DFT results

- Si–O bond cleavage in Si(OSiH$_{3}$)$_{3}$-OH (SiO$_{2}$ cluster model) by HO$_{2}$⁻ in aqueous solution with the anion's O–O bond left intact, with 3 extra explicit water molecules and 1 M etchant, via an associative route: LC-ωPBE-D3(BJ)/SMD//B3LYP-D4 (remark: this method missed its lab check) ΔG of the reactant complex vs. separated reactants (25 °C) -16.0 kJ/mol, Gibbs free energy change at 25 °C from the separated reactants to transition state 1 (Si-O bond-forming step) 29.8 kJ/mol, free energy of the adduct intermediate relative to the isolated reactants at 25 °C 7.4 kJ/mol, ΔG‡ of the second TS (Si–O scission with H transfer, 25 °C) measured from the separated reactants 61.0 kJ/mol, product-complex free energy at 25 °C, referenced to the free reactants 5.7 kJ/mol
- Ge(100)-p(2×2) (bare surface, buckled dimers), reaction SiH3Me → SiH2Me* + H* (SiH3Me = methylsilane), 1.28 nm² of surface per supercell: optB88-vdW//r²SCAN+rVV10 (remark: r2SCAN+rVV10 missed its lab check on barriers; a lower path may exist) reaction barrier from the adsorbed state 0.78 eV, E$_{TS}$ relative to the separated reactants 0.30 eV
- dissociative ionization of gaseous SiH$_{3}$(NC$_{4}$H$_{8}$) to SiH$_{3}$⁺ + NC$_{4}$H$_{8}$ + 2e⁻ by electron impact, ligand: pyrrolidino: PBE0-D3(BJ)//ωB97X-D3(BJ) (remark: not checked against measurements) thermochemical threshold at 0 K 11.78 eV
- amorphous In-Ga oxide (In:Ga = 1:1), O atom (neighbours Ga at 1.95 Å (which has 5 O), Ga at 1.96 Å (5 O), In at 2.11 Å (5 O); H at 2.26 Å; 2.26 Å from the defect) at interstitial H (charge 0; as H on metal; nearest metals In at 1.9 Å, Ga at 2.3 Å, In at 2.5 Å, Ga at 2.9 Å and In at 3.1 Å): DFT-r2SCAN (remark: a learned potential made the glass; the structure isn't a minimum in HSE06; this form is never the stable one in HSE06) s-projected atomic spin population (PAW sphere) 0.007 electrons, p-projected spin density integrated over the atomic PAW sphere 0.178 electrons
- decomposition SiCl$_{2}$F$_{2}$* → SiClF$_{2}$* + Cl* over Si-terminated PtSi(011), indexed with b < a < c: harmonic transition-state theory on optB88-vdW//rev-vdW-DF2 (remark: the same calculation in rev-vdW-DF2 missed its lab check on barriers) decadic logarithm of the forward rate coefficient in s⁻¹ at 200 °C 7.0, decadic logarithm of the forward rate coefficient in s⁻¹ at 300 °C 7.9, decadic logarithm of the forward rate coefficient in s⁻¹ at 400 °C 8.5, log10 of the site-normalized backward rate constant in s⁻¹ at unit coverages, 300 °C -3.1, log10 of the reactive sticking coefficient at 300 °C -4.7
- fifth transition state in the aqueous cleavage of the Si-O bond of Si(NH2)3-OSiH3 (a cluster model of silicon oxynitride) by water, 3 further explicit waters, in pure water, associative path; at this point: Si-O breaks: B3LYP-D4/C-PCM length of the Si–O bond to the leaving group 2.478 Å, magnitude of the imaginary frequency ν‡ 129 1/cm
- cubic In$_{2}$O$_{3}$, $\mathrm{F_{i}}$-$\mathrm{H_{i}}$, charge +1, spin 1/2, about C1 symmetry, nucleus: In with 6 O at 2.09 to 2.24 Å, 2.24 Å from the atom with the most spin: r²SCAN on HSE06 geometries (remark: the defect's images may have set the spin's place; the isotropic part lacks core polarization) ¹¹⁵In isotropic hyperfine constant -231 MHz, axial component of the ¹¹⁵In hyperfine tensor, (A∥ − a$_{iso}$)/2 -2.76 MHz
- surface reaction AlH(CH$_{3}$)$_{2}$(ads) → Al(CH$_{3}$)$_{2}$(ads) + H(ads) on Al/Ni-terminated NiAl(110) initially covered with CO at 8.5 per nm², slab area 0.94 × 10⁻¹⁴ cm² per cell: rev-vdW-DF2 (remark: this method puts whole depositions too far uphill; the products may have a lower form, or attract) reaction energy at infinite separation of the adsorbed species -0.21 eV